{"compound": "WAl₅", "space_group": "#182", "system": "r2SCAN structure", "method": "DFT (r2SCAN)", "ρλ along the a axis at constant λ [×10⁻¹⁶ Ω m²]": 22.9, "c-axis ρ₀λ figure of merit in the constant-mean-free-path approximation [×10⁻¹⁶ Ω m²]": 29.0, "ρλ product (constant mean free path, from the direction-averaged conductivity) [×10⁻¹⁶ Ω m²]": 24.6}
{"compound": "NaCl-type zirconium monoarsenide", "system": "r2SCAN structure", "method": "DFT (PBEsol)", "remark": "the lattice has imaginary phonons at 295 K in one or more functionals", "ρ₀ × λ, isotropic constant electron mean free path [×10⁻¹⁶ Ω m²]": 10.4}
{"compound": "Ga₄Ni₄Ca₃", "space_group": "#217", "system": "r2SCAN structure", "method": "DFT (r2SCAN)", "ρ₀ × λ, isotropic constant electron mean free path [×10⁻¹⁶ Ω m²]": 23.0}
{"compound": "Ti₂P", "space_group": "#189", "system": "r2SCAN structure", "method": "DFT (PBEsol)", "ρλ along the a axis at constant λ [×10⁻¹⁶ Ω m²]": 20.5, "c-axis ρ₀λ figure of merit in the constant-mean-free-path approximation [×10⁻¹⁶ Ω m²]": 21.3, "ρλ product (constant mean free path, from the direction-averaged conductivity) [×10⁻¹⁶ Ω m²]": 20.8}
{"compound": "Ga₅Rh₃", "space_group": "#2", "system": "r2SCAN structure, axes a < b < c", "method": "LAK", "ρλ product (constant mean free path, from the direction-averaged conductivity) [×10⁻¹⁶ Ω m²]": 51.2}
{"compound": "Al₃Pt₅", "space_group": "#55", "system": "r2SCAN structure, axes c < a < b", "method": "hybrid DFT (HSE06)", "ρλ along the a axis at constant λ [×10⁻¹⁶ Ω m²]": 24.7, "product of bulk resistivity and electron mean free path for current along b, with constant mean free path [×10⁻¹⁶ Ω m²]": 14.4, "c-axis ρ₀λ figure of merit in the constant-mean-free-path approximation [×10⁻¹⁶ Ω m²]": 23.2, "ρλ product (constant mean free path, from the direction-averaged conductivity) [×10⁻¹⁶ Ω m²]": 19.6}
{"compound": "Y₅Si₃", "space_group": "#193", "system": "r2SCAN structure", "method": "DFT (PBEsol)", "ρλ along the a axis at constant λ [×10⁻¹⁶ Ω m²]": 42.5, "c-axis ρ₀λ figure of merit in the constant-mean-free-path approximation [×10⁻¹⁶ Ω m²]": 33.5, "ρλ product (constant mean free path, from the direction-averaged conductivity) [×10⁻¹⁶ Ω m²]": 39.0}
{"compound": "D022 niobium trialuminide", "system": "D022 structure", "method": "hybrid DFT (HSE06)", "remark": "not checked against measurements", "ρλ along the a axis at constant λ [×10⁻¹⁶ Ω m²]": 96.8, "c-axis ρ₀λ figure of merit in the constant-mean-free-path approximation [×10⁻¹⁶ Ω m²]": 91.9, "direction-averaged ρ₀λ product (constant mean free path approximation) [×10⁻¹⁶ Ω m²]": 95.1}
{"compound": "AlCuPt₂", "space_group": "#123", "system": "r2SCAN structure", "method": "LAK", "ρλ along the a axis at constant λ [×10⁻¹⁶ Ω m²]": 23.6, "c-axis ρ₀λ figure of merit in the constant-mean-free-path approximation [×10⁻¹⁶ Ω m²]": 15.2, "ρλ product (constant mean free path, from the direction-averaged conductivity) [×10⁻¹⁶ Ω m²]": 19.9}
{"compound": "GaNi₂Lu₆", "space_group": "#71", "system": "r2SCAN structure, axes a < b < c", "method": "DFT (PBEsol)", "ρλ along the a axis at constant λ [×10⁻¹⁶ Ω m²]": 22.8, "product of bulk resistivity and electron mean free path for current along b, with constant mean free path [×10⁻¹⁶ Ω m²]": 34.6, "c-axis ρ₀λ figure of merit in the constant-mean-free-path approximation [×10⁻¹⁶ Ω m²]": 39.1, "ρλ product (constant mean free path, from the direction-averaged conductivity) [×10⁻¹⁶ Ω m²]": 30.5}
{"compound": "RhLaGe₂", "space_group": "#63", "system": "r2SCAN structure, axes c < a < b", "method": "r2SCAN with spin–orbit coupling", "ρλ along the a axis at constant λ [×10⁻¹⁶ Ω m²]": 12.5, "product of bulk resistivity and electron mean free path for current along b, with constant mean free path [×10⁻¹⁶ Ω m²]": 45.2, "c-axis ρ₀λ figure of merit in the constant-mean-free-path approximation [×10⁻¹⁶ Ω m²]": 10.3, "ρλ product (constant mean free path, from the direction-averaged conductivity) [×10⁻¹⁶ Ω m²]": 15.0}
{"compound": "In₄RhCa", "space_group": "#51", "system": "r2SCAN structure, axes b < c < a", "method": "r2SCAN with spin–orbit coupling", "ρλ along the a axis at constant λ [×10⁻¹⁶ Ω m²]": 43.7, "product of bulk resistivity and electron mean free path for current along b, with constant mean free path [×10⁻¹⁶ Ω m²]": 20.2, "c-axis ρ₀λ figure of merit in the constant-mean-free-path approximation [×10⁻¹⁶ Ω m²]": 36.2, "ρλ product (constant mean free path, from the direction-averaged conductivity) [×10⁻¹⁶ Ω m²]": 30.0}
{"compound": "Ni12P5", "space_group": "I4/m", "system": "r2SCAN structure", "method": "DFT (r2SCAN)", "ρλ along the a axis at constant λ [×10⁻¹⁶ Ω m²]": 18.7, "c-axis ρ₀λ figure of merit in the constant-mean-free-path approximation [×10⁻¹⁶ Ω m²]": 11.2, "ρλ product (constant mean free path, from the direction-averaged conductivity) [×10⁻¹⁶ Ω m²]": 15.3}
{"compound": "InPtSc", "space_group": "#189", "system": "r2SCAN structure", "method": "hybrid DFT (HSE06)", "ρλ along the a axis at constant λ [×10⁻¹⁶ Ω m²]": 21.0, "c-axis ρ₀λ figure of merit in the constant-mean-free-path approximation [×10⁻¹⁶ Ω m²]": 9.23, "ρλ product (constant mean free path, from the direction-averaged conductivity) [×10⁻¹⁶ Ω m²]": 14.7}
{"compound": "C40 TaSi2", "space_group": "P6222", "method": "DFT (PBEsol)", "remark": "not checked against measurements", "ρλ along the a axis at constant λ [×10⁻¹⁶ Ω m²]": 19.1, "c-axis ρ₀λ figure of merit in the constant-mean-free-path approximation [×10⁻¹⁶ Ω m²]": 19.8, "direction-averaged ρ₀λ product (constant mean free path approximation) [×10⁻¹⁶ Ω m²]": 19.3}
{"compound": "PdHg", "space_group": "P213", "system": "r2SCAN structure", "method": "r2SCAN with spin–orbit coupling", "ρ₀ × λ, isotropic constant electron mean free path [×10⁻¹⁶ Ω m²]": 13.9}